According to r²SCAN, Pᵢ (q = 0) in ZrNiSi in Pnma (24 atoms/cell) has a density of electronic states g(E) within roughly 0.4 eV on either side of the Fermi level of 0.459 states/eV per atom.

At the OFR2 level, Ba_Sr in SrGaSi in I4₁md (1 in every 10 substituted) (remark: doubtful: it includes the strain energy of another functional's geometry) shows a ΔE_sub of 0.23 eV.

At the r²SCAN+rVV10 level, Y₂ScNiZn₂ in P2/m shows a density of electronic states g(E) within roughly 0.4 eV on either side of the Fermi level of 0.660 states/eV per atom and a mixing energy relative to Sc₃NiZn₂ and Y₃NiZn₂ in the Cmmm structure of 30.20 meV/atom.

At the HSE06 level, a sheet of Co2TeO3Cl2 shows a conduction band minimum below the vacuum level of 4.94 eV.

At the r²SCAN-L level, Ti_Sc in Sc₄Ir₇Ge₆ in Im-3m (1 in every 8 substituted) shows a density of electronic states g(E) within roughly 0.4 eV on either side of the Fermi level of 0.421 states/eV per atom.

According to r²SCAN, Ir substituting for Si (site 1 of 3) in Mg9Si5 in P63/m (1 in 10) has a ΔE_sub of 0.21 eV.

At the PBEsol level, K₃AgAu₂As₂ in C2/m shows a mean atomic volume of 26.8 Å3/atom.

According to HSE06, Mg₃PdAl in Pmmn has a calculated E_gap of 0.00 eV.